Task: estimate the r2SCAN+rVV10 result for Tl2GeTe3 in P21/c (temperature: 300).
Answer: r2SCAN-BTE phonon thermal conductivity at room temperature, maximised over all directions 0.28 W/mK, direction-averaged phonon thermal conductivity of the isotopically pure crystal at room temperature from the Boltzmann transport equation with r2SCAN 0.25 W/mK, four-phonon scattering rate of heat-carrying phonons normalized to their total rate at room temperature (Boltzmann equation, r2SCAN functional) 21.1 %, cutoff MFP giving half of the total lattice thermal conductivity at room temperature by the BTE with the r2SCAN meta-GGA 11.1 nm, aa component of the lattice thermal conductivity tensor at room temperature (BTE with r2SCAN force constants) 0.25 W/mK and κ_ph(300 K) parallel to b from the Peierls–Boltzmann equation at the r²SCAN level 0.23 W/mK
Measurements on Tl2GeTe3 (Tl2SnTe3 type, Pnma) find a thermal conductivity of 0.29 W/(m K) (298 K, lattice part).